SiO2(101) (α-cristobalite, 4.9 single silanols/nm²), band of the antisymmetric Si-C stretch of CH3 bonded to Si (mixed with the motion of the slab's own bonds; rock of CH3 bonded to Si; 2 modes per cell) at the reacting site before the step O-SiMe3* + ZrCl4 → O-ZrCl3* + SiMe3Cl (earlier: SiMe3(NMe2) binds at O-H and loses NMe2 as HNMe2), 1.6 nm² cell; r2SCAN+rVV10 (remark: less sure, as it couples to atoms that were held); assigned motion's contribution to the vibrational band 27 %